Computed values

r2SCAN on HSE06 geometries gives a complex of a C vacancy defect and Si-site Al in 3C-SiC (3C polytype, charge 0, spin 1/2, about Cs symmetry, nucleus: C with 4 Si at 1.86 to 1.89 Å, 4.88 Å from the atom with the most spin, mean of 2 alike) an atomic spin population (Voronoi partitioning) of 0.036 electrons. DD-PBE0 on HSE06 geometries gives a complex of Hf-site Zr and Hf-site Al in monoclinic HfO₂ (space group P2₁/c) (charge 0, spin 1/2, about C1 symmetry, nucleus: Hf with 7 O at 2.02 to 2.29 Å, 2.29 Å from the atom with the most spin) (remark: a lower, rearranged state exists) an atomic spin population (Voronoi partitioning) of -0.010 electrons.